DFT results

cubic Mg₃NF₃(100) grown on chalcopyrite copper aluminum ditelluride (001) / r2SCAN+rVV10 / work of separation 0.30 J m⁻² / shortest distance across the interface 2.83 Å / interface dipole -1.07 eV
F-43m InAs(110) on P-4m2 CdZnTe2(112) [zincblende (110)] / r2SCAN+rVV10 / work of separation 1.04 J m⁻² / minimum film–substrate interatomic distance 2.44 Å / interface dipole -0.07 eV
bct indium(101) grown on delafossite PtCoO₂(0001) / r2SCAN+rVV10 / work of separation 4.33 J m⁻² / shortest distance across the interface 2.54 Å / contact potential difference Φ(In) − Φ(PtCoO₂) -1.29 eV
body-centered cubic niobium(110) grown on monoclinic zirconium tritelluride (001) / r2SCAN+rVV10 / work of separation 2.09 J m⁻² / shortest distance across the interface 2.79 Å / contact potential difference Φ(Nb) − Φ(ZrTe₃) -0.23 eV
orthorhombic Zr₃AlN(001) grown on chalcopyrite copper indium telluride (103) / r2SCAN+rVV10 (remark: this method failed a lab check: work of separation) / work of separation 2.10 J m⁻²
tetragonal zinc germanium arsenide (110) grown on tetragonal Si₃Ge(112) [diamond structure (110)] / r2SCAN+rVV10 / work of separation 2.43 J m⁻² / minimum film–substrate interatomic distance 2.34 Å / interface dipole -0.16 eV
pyrite-type palladium diarsenide (100) grown on PbFCl-type NdSF(001) / r2SCAN+rVV10 (remark: this method failed a lab check: work of separation) / work of separation 0.53 J m⁻²
I4/mcm Nb5Ge3(110) on P42/nmc HfO2(100) / r2SCAN+rVV10 (remark: this method failed a lab check: work of separation) / work of separation 2.25 J m⁻²